Calculated properties

TlAsO4 (space group Cmcm), (112) surface by band alignment in G0W0 (on r2SCAN's bands) (remark: about 0.7 eV more on a face of like energy; a learned potential puts a cut that couldn't be used 0.05 J/m² lower) => IP (G0W0) 9.03 eV, one-shot GW electron affinity at the most stable facet 6.63 eV
Ta3Zn2Tl3O14 (space group R-3m, rhombohedral), (11-20) facet by band alignment in G0W0 (on r2SCAN's bands) (remark: from the mean of two faces 0.8 eV apart; a learned potential puts a cut that couldn't be used 0.13 J/m² lower; the crystal distorts in a learned potential) => IP (G0W0) 8.69 eV, one-shot GW electron affinity at the most stable facet 6.99 eV